Calculated properties

| formula | space group | method | unit cell dimension a [Å] | cell parameter along the c axis [Å] |
|---|---|---|---|---|
| ZrSeS | P3m1, no. 156 | vdW-DF2 | 3.846 | 6.253 |